First-principles data

Calculations on the reaction [C2H2N3]* + Mo(CO)6 → [C2H2N3]Mo(CO)5* + CO at a full inhibitor layer of 1,2,4-triazole (bound by triazole → C2H2N3* + ½ H2; 5.6 per nm²) on pristine (100) surface of TiN (surface cell area 1.78 nm²) with r2SCAN+rVV10 (remark: not checked against measurements) yield a ΔE, separated reactants → adsorbed products of -0.18 eV and a reaction energy to the fully separated products, referenced to the separated reactants of 0.06 eV. With transition-state theory on r2SCAN+rVV10, we obtain for the reaction [C6H6N]* + Hf(OiPr)4 → OiPr* + [C6H6N]Hf(OiPr)3 (Hf(OiPr)4 = tetraisopropoxohafnium) at a full inhibitor layer of aniline (bound by aniline → C6H6N* + ½ H2; 5.4 per nm²) on clean (111) facet of Cu (A = 1.48 nm², P = 10 Pa) (remark: not checked against measurements; a surface atom is drawn up, over an unknown barrier; an inhibitor lifts off the surface, over an unknown barrier; an unconfirmed saddle; with estimated vibrations) a log10(ν / s⁻¹) of the reaction out of the adsorbed state at 250 °C of 12.5 and a decadic logarithm of the rate coefficient in s⁻¹ for reaction out of the adsorbed state at 250 °C of -7.9. With rev-vdW-DF2//r2SCAN+rVV10, we obtain for the reaction TiBr4 → TiBr3* + Br* at a full inhibitor layer of (dimethylamino)trimethylsilane (bound by SiMe3(NMe2) → SiC5H14N* + ½ H2; 1.9 per nm²), less one molecule per cell, on bare Ru(0001) (1.57 nm² cell) (remark: not checked against measurements; other bonds change too; the inhibitors move aside, over an unknown barrier) a ΔE, separated reactants → adsorbed products of -3.49 eV. With r2SCAN+rVV10, we obtain for the reaction MoOCl4 → MoOCl4* (with its Mo=O added across a bond of the surface's Si, which opens) on alpha-cristobalite SiO₂(101) with a surface Cl concentration of 4.9 atoms nm⁻² (surface cell area 1.63 nm²) a Bader charge of the reacting Si atom at the transition state of 3.29 e and a Bader charge of the reacting Mo atom at the transition state of 2.47 e. With rev-vdW-DF2//r2SCAN+rVV10, we obtain for the reaction HfCl4 → HfCl3* + Cl* at a full inhibitor layer of butylsilane (bound by SiH3(nBu) → SiC4H11* + ½ H2; 4.7 per nm²) on clean (110) facet of W (surface cell area 1.48 nm²) (remark: not checked against measurements; from a constrained structure, not a true saddle; other bonds change too; the top may be a constrained point on the way into the layer) a ΔE‡ relative to the separated reactants of 1.25 eV and an inhibitor-induced shift in transition-state energy (inhibited minus uninhibited surface, each at its best site) of 3.87 eV. Calculations on the reaction N-H* + Hf(NMe2)4 → N-Hf(NMe2)3* + HNMe2 (Hf(NMe2)4 = tetrakis(dimethylamido)hafnium) on θ-TaN(0001) with 1 ML NH on the next-layer N sites (surface cell area 0.89 nm²) with RPBE//r2SCAN+rVV10 (remark: not checked against measurements; its electronic state is in doubt) yield a reaction energy to the fully separated products, referenced to the separated reactants of 1.03 eV and an overall reaction energy, separated reactants to separated products (annealed surface) of 0.89 eV. With transition-state theory on ωB97M-V//r2SCAN+rVV10, we obtain for the reaction O-H* + ZnEt2 → O-ZnEt* + C2H6 (ZnEt2 = diethylzinc) at a full inhibitor layer of butanethiol (bound by BuSH + OH* → C4H9S* + H2O; 3.3 per nm²), less one molecule per cell, on amorphous HfO₂ surface with an OH density of 6.7 nm⁻² (A = 1.19 nm², P = 10 Pa) (remark: not checked against measurements; one patch of a glass that a learned potential made; with estimated vibrations) a lg(r_net / s⁻¹) per site, competing pathways excluded, T = 150 °C of 0.3, a lg(r_net / s⁻¹) per site, competing pathways excluded, T = 250 °C of 0.1 and a lg(r_net / s⁻¹) per site, competing pathways excluded, T = 350 °C of 0.0. Calculations on the reaction Si-H* + Ru(EtCp)2 → Si-Ru(EtCp)* + EtCpH (Ru(EtCp)2 = bis(ethylcyclopentadienyl)ruthenium) at a full inhibitor layer of butanethiol (bound by BuSH + NH2* → C4H9S* + NH3; 3.4 per nm²), less one molecule per cell, on Si(100)-(2×1) with one Si–NH₂ and one Si–H per dimer and all Si–NH₂ sites along the same edge of the row (surface cell area 1.18 nm²) with r2SCAN+rVV10 (remark: not checked against measurements; a spectator ligand has slipped on or left its metal; an unconfirmed saddle; crowded by its periodic images) yield an activation barrier from the adsorbed state of 2.38 eV.